RuO4 adsorbed on a full inhibitor layer of HCOOH (bound by HCOOH + NH2* → CHO2* + NH3; 4.3 per nm²), less one molecule per cell, on amorphous Si3N4 with 4.3×10¹⁴ cm⁻² NH2 and 4.3×10¹⁴ cm⁻² NH (simulation cell cross-section 1.16 nm²) was studied in HSE06-D3(BJ)//r2SCAN+rVV10 (remark: not checked against measurements; one patch of a glass that a learned potential made; the slab has a lower form), where its adsorption energy of the intact molecule, negative when bound equals -0.61 eV.
Within LAK ΔSCF on r2SCAN geometries, an In atom (neighbours O at 2.10, 2.11, 2.16, 2.38 and 2.40 Å; H at 1.88 Å; nearest metal Zn at 2.82 Å; 1.88 Å from the defect) at interstitial H (charge -1; as H on metal; nearest metals In at 1.9 Å, Ga at 2.0 Å, Ga at 2.1 Å, Ga at 2.8 Å and Zn at 3.4 Å) in a-In–Ga–Zn–O with cation ratio In:Ga:Zn = 4:2:3 (remark: not checked against measurements; a learned potential made the glass; usually not the lowest form at this charge; without the cell's charged background, about 0.2 eV higher per unit of positive charge) is found to have a core-electron binding energy shift ΔCEBE of In 3d from the In mean in the defect-free film of -0.09 eV.
Within rev-vdW-DF2//r2SCAN+rVV10, the reaction Si-H* + MoOCl4 → Si-MoOCl3* + HCl on hydrogen-terminated 4H-SiC(0001) surface with one H bonded to each topmost Si (simulation cell cross-section 0.98 nm²) (remark: not checked against measurements; a structure isn't fully relaxed; on the hexagonally stacked one of this polytype's two terraces; the product isn't quite the equation's) is found to have an energy change of reaction from isolated reactants to adsorbed products of 1.64 eV.
Within ωB97X-D3(BJ), gaseous ZnCpCl⁻ (doublet, rearranged, anion of: chloro(cyclopentadienyl)zinc) is found to have a Hirshfeld atomic charge of Zn of 0.18 e, a Hirshfeld atomic charge of Cl of -0.52 e, a Hirshfeld spin population on the Zn atom of 0.75 and a Hirshfeld spin population on the Cl atom of 0.09.
Within PBEsol ΔSCF on r2SCAN+rVV10 geometries, a C atom (bonded to 3 H and Si; C-Si 1.91 Å) of intact adsorbed SiMe3(NHSiMe3) on Ir(111) surface with a 1/4 ML (2×2) oxygen overlayer in fcc hollow sites (at a coverage of 0.98/nm²) (remark: not checked against measurements) is found to have a core-level C 1s binding-energy shift (relative to C bonded to 3 H and Si in gaseous SiMe3(NHSiMe3), after adding the adsorbate-free surface's work function) of -0.81 eV.
A Ti dopant on a Hf site in HfZrO4 [Pc, monoclinic] (polar orthorhombic phase, Hf and Zr in alternate (001) planes, charge +1, spin 1/2, about C1 symmetry, nucleus: O with 1 Hf at 2.13 Å, 1 Ti at 2.14 Å, 1 O at 2.29 Å and 1 Zr at 2.29 Å, with the most spin) was studied in PBEsol on HSE06 geometries (remark: a lower, rearranged state exists), where its isotropic ¹⁷O hyperfine constant A_iso equals -34.0 MHz, its ¹⁷O axial hyperfine parameter b with A∥ = a + 2b equals -72.3 MHz, its ¹⁷O quadrupolar coupling constant CQ equals -6.56 MHz and its local spin population from Voronoi analysis equals 0.476 electrons.
the gas-phase ion-pair formation e⁻ + WOF4(NHMe2) → WF4(NHMe2)⁺ + O⁻ + e⁻ was studied in r2SCAN-D4//ωB97X-D3(BJ) (remark: not checked against measurements), where its minimum energy thermochemically required for the reaction at 0 K equals 13.06 eV.
Within HSE06-D3(BJ) on r2SCAN+rVV10 geometries, an antiparallel-stacked PtS2 bilayer (interlayer sliding, AbC AcB → AbC BaC) (4 GPa out-of-plane compression, bottom-to-top site notation, anions capitalized) (remark: not checked against measurements) is found to have a change in the electrostatic potential jump, upper minus lower vacuum of -327.5 mV and a 2D ferroelectric polarization (half the magnitude of the out-of-plane dipole change per area on switching) of 1.450 pC/m.
Within ωB97M-V//ωB97X-D3(BJ), the gas-phase abstraction reaction of Ga(CH3)3 with CH3 to give Ga(CH2)(CH3)2 and CH4 (remark: this method missed its lab check on activation energies) is found to have an activation enthalpy ΔH‡ at 298 K for the doublet pathway from isolated reactants of 48.5 kJ mol⁻¹.
Within r2SCAN+rVV10//rev-vdW-DF2, the reaction BHOC(CF3)(CHC(CF3)(O))* → BOC(CF3)(CHC(CF3)(O))* + H* on Ru(0001) (remark: the same calculation in rev-vdW-DF2 missed its lab check) is found to have a reaction barrier measured from the adsorbed reactant of 0.13 eV.
An O atom (bonded to 2 In and 1 Zn; 2.72 Å from the defect) at interstitial H (charge -1; as H on metal; nearest metals Zn at 1.6 Å, In at 1.9 Å, In at 2.9 Å, Zn at 3.1 Å and In at 3.5 Å) in non-crystalline In-Zn oxide of metal composition In:Zn = 5:1 was studied in LAK on r2SCAN geometries (remark: such values missed their lab check; a learned potential made the glass; usually not the lowest form at this charge), where its C_Q(¹⁷O) equals 4.78 MHz.
Within DFT (LDA), wurtzite AlN containing 8.33 at.% yttrium relative to total cations ((0001) thin film under +2% biaxial strain, one quasirandom Al44Y4N48 supercell, monodomain state) (remark: the same calculation in r2SCAN+rVV10 missed its lab check) is found to have a d33,f (clamped film, out-of-plane) of 8.65 pm/V.
Within CCSD(T)//ωB97X-D3(BJ), the dissociative (e,2e) reaction of gas-phase SO2H2 leading to neutral S(O)H2 and the O⁺ ion (remark: not checked against measurements) is found to have a minimum energy thermochemically required for the reaction at 0 K of 17.84 eV.
Within DFT-r2SCAN, a Ga atom (bonded to 4 O; 3.39 Å from the defect) at an O vacancy holding one H (charge -1; as H on metal; the missing O was bonded to 1 Ga and 2 Zn; nearest metals Ga at 1.7 Å, Zn at 1.9 Å, Zn at 2.1 Å, Ga at 3.2 Å and Ga at 3.6 Å) in InGaZnO4 with an amorphous structure (remark: such values missed their lab check; a learned potential made the glass; it may ionize in a larger cell; metals trap two of the electrons, and in HSE06 such forms are almost never as stable as charge +1) is found to have a ⁷¹Ga C_Q of 22.0 MHz and a η (EFG) of 0.23.
Heusler Pd2ScAl ((001) single crystal, in-plane transport perpendicular to [110], fully diffuse surface scattering (p = 0)) was studied in r2SCAN + a Boltzmann size-effect model (remark: not checked against measurements; its bulk resistivity comes from a calculation that missed its lab check; the lattice has imaginary phonons at 295 K in one or more functionals), where its ρ(295 K) of a square wire, w = h = 5 nm equals 44.0 uOhm cm, its ρ(295 K) of a square wire, w = h = 10 nm equals 31.9 uOhm cm and its ρ(295 K) of a square wire, w = h = 20 nm equals 26.1 uOhm cm.
Within harmonic transition-state theory on optB88-vdW//rev-vdW-DF2, the reaction SiH2Cl* → SiHCl* + H* on Rh(211) (remark: the same calculation in rev-vdW-DF2 missed its lab check on barriers; a bond is so stretched that an adsorbate may be little more than its pieces) is found to have a log10 of the forward rate coefficient in s⁻¹ at 200 °C of 13.0, a log10 of the forward rate coefficient in s⁻¹ at 300 °C of 13.0 and a log10 of the forward rate coefficient in s⁻¹ at 400 °C of 13.0.
Within r2SCAN+rVV10, a parallel bilayer of PtS2 on H-MoTe2 with its upper layer shifted 7/12 of the cell's long diagonal from AbA AbC stacking (sites lettered from the bottom, anions in capitals, strained to a common lattice, AbA BcA is at 1/3) (remark: not checked against measurements) is found to have a total energy minus that of the AbA BcA-stacked structure of 25.85 meV per unit cell, a d_int (distance between the layers' facing atomic planes) of 3.332 Å and an electrostatic potential offset between vacuum plateaus (top minus bottom) of -214.7 mV.
Within scalar-relativistic ωB97M-V, a single gas-phase pair of neutral F and Y atoms (pair energy minus the sum of the isolated-atom energies, lowest state found) (remark: not checked against measurements) is found to have an E_int at R = 1.6 Å of -4.820 eV.
Mo(C2H5)I3 on Mo(110) was studied in rev-vdW-DF2 (remark: some starts fell apart, so it may be short-lived), where its shortest Mo-Mo bond length at the adsorbate/surface interface equals 2.58 Å, its closest I(ads)–Mo(surf) contact equals 2.81 Å, its max. Mo-C bond length (adsorbate) equals 2.55 Å, its internal C-C bond length of the adsorbate equals 1.52 Å, its d(Mo–H) in the adsorbate equals 2.10 Å and its d(C–H) in the adsorbate equals 1.15 Å.
an antiparallel bilayer of boron phosphide on MoS2 in AbA Ba stacking (bottom-up stacking notation, uppercase anions, strained into a commensurate 1×1 cell) was studied in DFT (LDA) (remark: not checked against measurements), where its d_int (distance between the layers' facing atomic planes) equals 3.366 Å, its electrostatic potential offset between vacuum plateaus (top minus bottom) equals 168.4 mV, its interlayer shear mode frequency in the rigid-layer approximation equals 12.3 1/cm and its interlayer breathing mode of rigid layers equals 52.7 1/cm.
Within detailed balance with unit sticking on RPBE//rev-vdW-DF2, CH3CCH adsorbed on Al-terminated θ-CuAl2(001) (remark: the same calculation in rev-vdW-DF2 missed its lab check on binding energies) is found to have a log10 k_des (s⁻¹) at 200 °C of 0.8, a log10 k_des (s⁻¹) at 300 °C of 3.6 and a log10 k_des (s⁻¹) at 400 °C of 5.5.
a single gas-phase pair of neutral Li and Se atoms (lowest electronic state found, unrestricted calculation) was studied in scalar-relativistic r2SCAN, where its N↑ − N↓ at 0.1 Å separation equals 1, its N↑ − N↓ at 0.125 Å separation equals 1, its N↑ − N↓ at 0.15 Å separation equals 1, its N↑ − N↓ at 0.2 Å separation equals 1, its N↑ − N↓ at 0.25 Å separation equals 1 and its N↑ − N↓ at 0.3 Å separation equals 1.
Within DFT-r2SCAN, L12 Cu3Au [Pm-3m] is found to have a lattice parameter a of 3.7339 Å. In the lab, Cu3Au (Pm-3m) shows a = 3.76 Å (Cu3Au type (L1_2)).
cubic SiC (3C, F-43m) with 3.7% of the silicon atoms replaced by germanium (1.8×10²¹ cm⁻³) (periodic dopants in the neutral charge state, lattice vectors of the r2SCAN-relaxed undoped host, spin-orbit effects omitted) was studied in TASK on r2SCAN geometries (remark: not checked against measurements), where its electron–dopant scattering potential (rms matrix element × cell volume) for states 0.96 Å⁻¹ apart and 0.89 eV from the band edge equals 6 eV Å³.
Within harmonic transition-state theory on r2SCAN+rVV10//rev-vdW-DF2, the reaction Al(CH3CH(CH2)CH3)(Cp)* → Al(CH3CH(CH2)CH3)* + (Cp)* on Al-terminated Al3Ti(110) (remark: the same calculation in rev-vdW-DF2 missed its lab check on barriers; the saddle has no imaginary mode on a rigid slab) is found to have a log10 of the forward rate coefficient in s⁻¹ at 200 °C of 9.8, a log10 of the forward rate coefficient in s⁻¹ at 300 °C of 10.3, a log10 of the forward rate coefficient in s⁻¹ at 400 °C of 10.6 and a log10 kb (s⁻¹ per site, unit coverages) at 300 °C of 9.0.
Within ωB97M-V//ωB97X-D3(BJ), the gas-phase dissociation EtC≡CEt⁺ → CH3CHCCCH2CH3⁺ + H (parent molecule: 3-hexyne) (remark: not checked against measurements) is found to have a ΔE of dissociation at 0 K of 1.81 eV.
Within DFT-HSE06, a W interstitial in ScAl7N8 [Cm, monoclinic] (atomically ordered alloy) (remark: a lower state may be missing; spin-orbit coupling matters here, and is left out; less sure for a partly filled d or f shell; an unsure finite-size correction; the host's gap may be too narrow; this method missed its lab check) is found to have a charge-state transition level (6+/5+) referenced to the VBM of 0.60 eV and a charge-state transition level (6+/5+) under the CBM of 4.78 eV.
An O atom (bonded to 1 In and 3 Zn at 1.94 to 2.09 Å) in non-crystalline In-Zn oxide of metal composition In:Zn = 1:3 (non-defective cell, melt-quench realization 4) was studied in LAK on r2SCAN geometries (remark: such values missed their lab check; a learned potential made the glass; the sign means little, as η is near 1), where its C_Q(¹⁷O) equals -1.66 MHz.
aqueous [Ru(C2O4)(H2O)4] (octahedral, singlet, ligand bound by 2 carboxyl O; ligand, in any protonation state: oxalate) was studied in ωB97M-V/SMD//B3LYP-D4 with no outer waters, where its highest occupied molecular orbital (HOMO) energy equals -7.756 eV, its E_LUMO (possibly a diffuse state) equals 0.543 eV, its Gibbs energy of solvation in a continuum solvent equals -318.9 kJ mol⁻¹ and its dipole moment equals 26.78 D.
Within scalar-relativistic PBE0, a single gas-phase pair of neutral Zn and Au atoms (pair energy minus the sum of the isolated-atom energies, lowest state found) (remark: not checked against measurements) is found to have an E_int at R = 0.35 Å of 8243.3 eV, an E_int at R = 0.4 Å of 5624.0 eV, an E_int at R = 0.45 Å of 3968.6 eV, an E_int at R = 0.5 Å of 2853.3 eV, an E_int at R = 0.6 Å of 1498.8 eV and an E_int at R = 0.7 Å of 827.0 eV.
dissociation of adsorbed SiHCl into SiH* and Cl* on Si-terminated C54 TiSi2(111) was studied in RPBE//rev-vdW-DF2 (remark: not checked against measurements), where its reaction energy with each species adsorbed separately equals 0.33 eV.
Within DFT-r2SCAN, Pt2CuIn [P4/mmm, tetragonal] (remark: not checked against measurements) is found to have a contribution of closed hole sheets to the total Fermi surface area of 59 %, an open-sheet share of the Fermi surface area of 31 % and a closed electron pocket share of the Fermi surface area of 10 %.